Computed values

r²SCAN gives HfTa₂C₂Si (P-3m1, no. 164) (external pressure of 10 GPa) a density of states N(E) averaged over approximately E_F ± 0.2 eV of 0.526 states/eV per atom.

GGA-PBEsol predicts that SrCu2O3 (Cmmm) has a density of states N(E) averaged over approximately E_F ± 0.2 eV of 0.312 states/eV per atom.

GGA-PBEsol predicts that MoWB₈ (C2/m, no. 12) has a density of states N(E) averaged over approximately E_F ± 0.2 eV of 0.094 states/eV per atom.

DFT-LDA gives TaSiC₂ (P6₃mc, no. 186) a density of states N(E) averaged over approximately E_F ± 0.2 eV of 0.342 states/eV per atom.